DFT results

crystal & symmetry & functional & result \\
\hline
Ta2Rh2Au & P4/mbm & DFT-r2SCAN & ⟨V$_{Bader}$⟩(Ta) 13.4 Å^3; ⟨V$_{Bader}$⟩(Rh) 17.4 Å^3; ⟨V$_{Bader}$⟩(Au) 20.7 Å^3 \\
Ag$_{7}$Cu$_{3}$ & No. 8 & DFT-r2SCAN & ⟨V$_{Bader}$⟩(Cu) 12.4 Å^3; ⟨V$_{Bader}$⟩(Ag) 16.9 Å^3 \\
FeHf$_{4}$Si & No. 124 & DFT-r2SCAN & ⟨V$_{Bader}$⟩(Hf) 17.8 Å^3; ⟨V$_{Bader}$⟩(Fe) 18.7 Å^3; ⟨V$_{Bader}$⟩(Si) 20.8 Å^3 \\
Sn$_{2}$Pd$_{8}$Hf & No. 12 & DFT-r2SCAN & ⟨V$_{Bader}$⟩(Hf) 12.6 Å^3; ⟨V$_{Bader}$⟩(Pd) 16.9 Å^3; ⟨V$_{Bader}$⟩(Sn) 16.1 Å^3 \\
LiInTe2 & Pna21 & r²SCAN+rVV10 & ⟨V$_{Bader}$⟩(Li) 4.0 Å^3; ⟨V$_{Bader}$⟩(In) 24.3 Å^3; ⟨V$_{Bader}$⟩(Te) 51.3 Å^3 \\
AlTi3N4 & Pm-3m & DFT-r2SCAN & ⟨V$_{Bader}$⟩(Al) 3.6 Å^3; ⟨V$_{Bader}$⟩(Ti) 7.5 Å^3; ⟨V$_{Bader}$⟩(N) 12.0 Å^3 \\
La3Pd2Pt7 & R-3m & DFT-r2SCAN & ⟨V$_{Bader}$⟩(La) 19.9 Å^3; ⟨V$_{Bader}$⟩(Pd) 17.1 Å^3; ⟨V$_{Bader}$⟩(Pt) 19.7 Å^3 \\
MoBaTeO$_{5}$F$_{2}$ & No. 14 & DFT-r2SCAN & ⟨V$_{Bader}$⟩(Ba) 24.2 Å^3; ⟨V$_{Bader}$⟩(Mo) 8.8 Å^3; ⟨V$_{Bader}$⟩(Te) 17.2 Å^3; ⟨V$_{Bader}$⟩(O) 14.9 Å^3; ⟨V$_{Bader}$⟩(F) 14.2 Å^3 \\